Calculations on cubic Zr₄BN₃ in Pm-3m, cubic with r²SCAN yield a compression modulus of 234 GPa.
Calculations on FeSbTe in P21/c with r²SCAN yield a compression modulus of 71 GPa.